{"formula": "sodium tetraselenophosphate", "sg": "#31", "xc": "PBEsol", "volume [Å³ per atom]": 29.6}
{"formula": "HfSn3S7Se", "sg": "#156", "xc": "r2SCAN+rVV10", "lattice constant a [Å]": 3.673, "lattice constant c [Å]": 23.93, "density [g/cm³]": 4.977, "mean distance to the nearest neighbour [Å]": 2.577}
{"formula": "lithium rhenium chloride (LiReCl6)", "sg": "#12", "xc": "rVV10", "lowest optical phonon at the zone centre (negative if imaginary) [cm⁻¹]": 65.24}
{"formula": "dicobalt boride", "sg": "#140", "xc": "PBEsol+SOC", "magnetic moment [μB per atom]": 0.64, "lab value": "saturation moment per atom 0.507 μB (printed per 3d atom)"}
{"formula": "ordered AlAs0.4Sb0.6", "sg": "#44", "xc": "rev-vdW-DF2", "hole mass (harmonic mean over directions) [m_e]": 0.302}
{"formula": "magnesium scandium selenide (MgScSe2)", "sg": "#166", "xc": "PBEsol", "elastic constant C13 [GPa]": 50.52, "elastic constant C33 [GPa]": 118.5, "elastic constant C44 [GPa]": 54.78, "Drude plasma energy (mean over directions) [eV]": 3.553, "Drude plasma energy (in the basal plane) [eV]": 3.813, "Drude plasma energy (along c) [eV]": 2.964}
{"formula": "intermetallic CaZnGa2Al", "sg": "#119", "xc": "r²SCAN", "volume [Å³ per atom]": 19.1}
{"formula": "NaCl-type hafnium monocarbide", "xc": "LDA", "formation energy [eV per atom]": -1.08, "lab value": "formation enthalpy -55 kcal/mol (cubic face-centered)"}